H-terminated Si(100)-(2×1) with one H per dimer atom, reaction Si-H* + TaF5 → Si-TaF4* + HF (ligand exchange on a hydrogen-ended surface), A_cell = 1.18 nm² | transition-state theory on HSE06-D3(BJ)//r2SCAN+rVV10 with a ωB97M-V cluster correction (remark: not checked against measurements) | log10(k/s⁻¹) from the adsorbed state at 300 °C: -3.3 | log10(k/s⁻¹) from the adsorbed state at 400 °C: -0.8
amorphous Si3N4 with 4.3 NH2 and 4.3 NH per nm², etch step (*N)3SiF + HF(g) + H2O(g) → (*N)2SiF2 + *NH + H2O(g) (HF breaking the Si-N back bond, with H2O as the proton's relay), at the Si that starts bonded to F at 1.61, N at 1.74, N at 1.74 and N at 1.75 Å, whose 1.74 Å bond breaks, 1.16 nm² cell | transition-state theory on HSE06-D3(BJ)//r2SCAN+rVV10 with a CCSD(T) cluster correction (remark: r2SCAN+rVV10 missed its lab check on barriers; a higher saddle may lie on the way; a lower path may exist; its edge-sharing tetrahedra may be unusually reactive; one patch of a glass that a learned potential made; one site of one small amorphous model; the surface is metastable, as it has a lower form) | log10(k/s⁻¹) for barrier crossing from the adsorbed state at 25 °C: -26.7 | log10(k/s⁻¹) for barrier crossing from the adsorbed state at 250 °C: -9.3 | log10(k/s⁻¹) for barrier crossing from the adsorbed state at 600 °C: 0.0
α-cristobalite SiO2(101) with 4.9 single silanols per nm², reaction O-GaEt(OH)* + H2O → O-Ga(OH)2* + C2H6 (co-reactant's ligand exchange; following O-H* + GaEt3 → O-GaEt2* + C2H6 and then O-GaEt2* + H2O → O-GaEt(OH)* + C2H6; the grafted Ga is bonded to one O and one OH of the surface), 1.63 nm² cell | transition-state theory on r2SCAN+rVV10 (remark: this method missed its lab check on barriers; a higher saddle may lie on the way) | log10(k/s⁻¹) from the adsorbed state at 400 °C: 0.7
H-terminated Ge(100)-(2×1) (one H per dimer atom), etch step (*Ge)2(*GeH)Ge(OH) + H2O(g) + H2O(g) → (*Ge)2Ge(OH)2 + *GeH2 + H2O(g) (H2O breaking the Ge-Ge dimer bond, with a second H2O as the proton's relay), A_cell = 1.28 nm² | transition-state theory on rev-vdW-DF2//r2SCAN+rVV10 (remark: r2SCAN+rVV10 missed its lab check on barriers) | log10(k/s⁻¹) for barrier crossing from the adsorbed state at 25 °C: -4.3 | log10(k/s⁻¹) for barrier crossing from the adsorbed state at 250 °C: 2.4 | log10(k/s⁻¹) for barrier crossing from the adsorbed state at 600 °C: 6.0